{"compound": "TiSi2(001) (Strukturbericht C54, clean surface)", "system": "N atom (bonded to 2 C and Hf, and to Ti of the surface; one of 2 alike) of intact adsorbed Hf(NMe2)4, surface concentration Γ = 0.64 nm⁻²", "method": "PBEsol ΔSCF on r2SCAN+rVV10 geometries", "remark": "its lab check passed, but had no case like this; the thin slab distorts; the surface is metastable, as it has a lower form", "N 1s core-level binding energy relative to E_F (calibrated against one experimental peak) [eV]": 398.47}
{"compound": "a free-standing (110) film of 5 cation layers cut from α-PbO2-type (Pbcn) GeO2", "system": "indexed on a 4.3 × 5.3 × 4.8 Å cell, bare", "method": "r2SCAN+rVV10", "remark": "not checked against measurements", "⟨d_M–O⟩ for surface μ_2-O [Å]": 1.81, "average q_Bader of surface O bound to 2 cations [e]": -1.20, "⟨d_M–O⟩ for surface μ_3-O [Å]": 1.89, "average q_Bader of surface O bound to 3 cations [e]": -1.27}
{"compound": "silicon vacancy (V_Si) in the vicinity of the Si(001)-Si3N4 interface", "system": "distance to interface 2: 3.8 Å, within Si, site coordination: 4 Si, Fermi level: Si VBM, reference phase: Si", "method": "DFT (r2SCAN)", "remark": "one site in one model; includes a wider rearrangement of the stack; not checked against measurements", "defect formation energy in charge state 0 [eV]": 3.10, "defect formation energy in charge state -1 [eV]": 3.57, "defect formation energy in charge state -2 [eV]": 4.59}
{"compound": "ZnInGaO4", "space_group": "R3m", "system": "interstitial Mg, ordered model, charge +2, no free-carrier scattering, 1e20 defects/cm³", "method": "PBEsol (partly with r2SCAN force constants) + T-matrix and Boltzmann transport", "remark": "the same calculation in r2SCAN missed its lab check on dopants that give free carriers; the defect's scattering is probably a little low; the real, disordered material conducts heat much less well", "phonon thermal conductivity normal to the c-axis at 300 K [W m-1 K-1]": 19.6, "c-axis lattice thermal conductivity κ_L at 300 K [W m-1 K-1]": 16.2}